When SrCa2Zn2 in Cmmm is calculated with r²SCAN, the a is 4.463 Å, the unit cell dimension b is 16.48 Å, the cell length c is 4.319 Å, the density is 3.122 g/cm3, the mean NN distance is 2.979 Å and the shortest interatomic distance d_min is 2.625 Å. We ran r2SCAN+rVV10 on GeBrAt in P3m1 and found that its a is 4.175 Å and its cell length c is 6.614 Å. We ran r2SCAN+D3(BJ) on Si substituting for As in AsSBr in P21/m (1 in 8) and found that its a is 6.283 Å, its unit cell dimension b is 3.735 Å, its cell length c is 6.579 Å, its mean dopant–neighbour distance over the 6 closest atoms is 2.607 Å and its atomic volume change ΔΩ/Ω0 is 0.823 %. We ran r²SCAN on K2PdTe2 in Immm and found that its a is 4.017 Å, its unit cell dimension b is 7.937 Å, its cell length c is 10.30 Å, its density is 4.449 g/cm3, its mean NN distance is 3.015 Å and its mean nearest-neighbour (NN) distance of palladium for a coordination number of 4 is 2.666 Å. When the Ge_Al defect in chalcopyrite copper aluminum sulfide (1 of 8 replaced) is calculated with r²SCAN, the a is 5.314 Å, the cell length c is 10.54 Å, the mean dopant–neighbour distance over the 4 closest atoms is 2.415 Å and the atomic volume change ΔΩ/Ω0 is 1.310 %. We ran r²SCAN on the Bi_Te defect (site 6 of 6) in Be2HgZn3Te6 in Cm (1 of 18 replaced) and found that its a is 15.98 Å, its unit cell dimension b is 4.242 Å, its cell length c is 10.15 Å, its mean dopant–neighbour distance over the 4 closest atoms is 2.612 Å and its atomic volume change ΔΩ/Ω0 is 0.181 %. When the Fe_Pt defect (site 2 of 2) in Pt3AuZn4 in P4/mmm (1 of 12 replaced) is calculated with r²SCAN, the a is 2.852 Å, the cell length c is 14.26 Å, the mean dopant–neighbour distance over the 12 closest atoms is 2.710 Å and the atomic volume change ΔΩ/Ω0 is -0.351 %. We ran PBEsol on the Pd_Ni defect (site 2 of 3) in Pt5Ni7 in C2/m (1 of 21 replaced) and found that its a is 7.373 Å, its unit cell dimension b is 7.480 Å, its cell length c is 5.809 Å, its mean dopant–neighbour distance over the 12 closest atoms is 2.637 Å and its atomic volume change ΔΩ/Ω0 is 0.895 %. When Pb4SnSeTe4 in I4mm is calculated with HSE06, the a is 4.546 Å, the cell length c is 32.31 Å, the density is 7.644 g/cm3, the mean NN distance is 3.080 Å and the shortest interatomic distance d_min is 2.832 Å. When In3Ga3AlAs7 in P1 is calculated with HSE06, the a is 4.143 Å, the unit cell dimension b is 9.290 Å and the cell length c is 10.14 Å. When Co substituting for Ni in HfTiNi4 in F-43m (1 in 16) is calculated with r²SCAN, the a is 6.754 Å, the mean dopant–neighbour distance over the 6 closest atoms is 2.384 Å and the atomic volume change ΔΩ/Ω0 is -0.163 %. When Y2ZnGa3 in P3m1 is calculated with r²SCAN, the a is 4.335 Å, the cell length c is 7.419 Å, the density is 6.220 g/cm3, the mean NN distance is 2.692 Å and the shortest interatomic distance d_min is 2.508 Å. When the As_S defect in Sn3S2Se4 in P-3m1 (1 of 8 replaced) is calculated with r2SCAN+D3(BJ), the a is 3.796 Å, the cell length c is 18.15 Å, the mean dopant–neighbour distance over the 3 closest atoms is 2.680 Å and the atomic volume change ΔΩ/Ω0 is -0.455 %. When the Zn_Ga defect (site 2 of 3) in Y2Pt3PdGa4 in C222 (1 of 12 replaced) is calculated with r²SCAN, the a is 5.817 Å, the unit cell dimension b is 5.812 Å, the cell length c is 10.81 Å, the mean dopant–neighbour distance over the 4 closest atoms is 2.572 Å and the atomic volume change ΔΩ/Ω0 is -0.154 %. When the Ge_N defect (site 3 of 5) in Y2Sc3In3N8 in C2/m (1 of 16 replaced) is calculated with r²SCAN, the a is 10.56 Å, the unit cell dimension b is 4.705 Å, the cell length c is 9.614 Å, the mean dopant–neighbour distance over the 6 closest atoms is 2.575 Å and the atomic volume change ΔΩ/Ω0 is 5.052 %. We ran r²SCAN on Pb7S3Se4 in Cm and found that its a is 7.453 Å, its unit cell dimension b is 4.306 Å and its cell length c is 24.75 Å.